Simulation summary

With MS-PBEl, we obtain for Heusler FeCo2Ge (Fm-3m) (-1.2% uniaxial strain along [110]) a volume per atom of 11.5 Å³ per atom.
With rev-vdW-DF2, we obtain for SrRuIrAs2 (I-4m2) a volume per atom of 20.0 Å³ per atom.
With DFT-PBEsol, we obtain for BaCu2Sb2 (P4/nmm) a volume per atom of 22.7 Å³ per atom.
Calculations on CsRbK2Cd4As4 (C2/m) with PET-OMAD-S (machine-learned potential) yield a volume per atom of 31.2 Å³ per atom.
Calculations on the Ag-Au-In compound AgAu₃In₈ (Pm3̄m) with DFT-r2SCAN yield a volume per atom of 23.8 Å³ per atom.
Calculations on Ba₂CrSbSO₅ (I4mm) with SevenNet-0 (machine-learned potential) yield a volume per atom of 15.3 Å³ per atom.
With DFT-r2SCAN, we obtain for magnesium cadmium boride (MgCdB₄) (Pmmm) a volume per atom of 10.3 Å³ per atom.
With DFT (LDA), we obtain for Mo₃SSe₄Te (Cm) (-2.4% (100) biaxial strain) a volume per atom of 19.6 Å³ per atom.
With HSE03, we obtain for Cu₂ZnSnSe₃S (Cm) a volume per atom of 22.7 Å³ per atom.
Calculations on the Ta-Rh-Al compound Ta₂RhAl₃ (P6₃/mmc) with DFT-HSE06 yield a volume per atom of 15.2 Å³ per atom.
Calculations on cadmium thorium sulfide (Cd₂ThS₄) (Cmmm) with DFT-PBEsol yield a volume per atom of 23.4 Å³ per atom.
With DFT-PBEsol, we obtain for strontium lanthanum zirconium oxide (SrLaZr₂O₆) (I4̄2m) a volume per atom of 13.7 Å³ per atom.